Computed values

With LDA, we obtain for Y$_{2}$SbTe (110) [P4/mmm] (18.3 Å film) (remark: doubtful) a density of electronic states g(E) within roughly 0.2 eV on either side of the Fermi level of 0.377 states/eV per atom. Calculations on a Cu-for-Pt substitution in LaPt$_{4}$Zn [F$\bar{4}$3m] (1 in 16) with PBEsol yield a density of electronic states g(E) within roughly 0.4 eV on either side of the Fermi level of 0.383 states/eV per atom. Calculations on substitutional Be in β-cobalt (1 in 27) with GAM yield a density of electronic states g(E) within roughly 0.4 eV on either side of the Fermi level of 1.127 states/eV per atom, a spin polarisation of the electronic states near the Fermi level of -76.36 %, a total spin moment per cell of 45.72 μB and a maximum local spin moment of 1.819 μB. Calculations on SrPdTe [I41md] with r2SCAN (remark: doubtful: the gap is so narrow that the bands may be inverted) yield a hole conductivity effective mass (directional harmonic mean) of 0.412 m_e.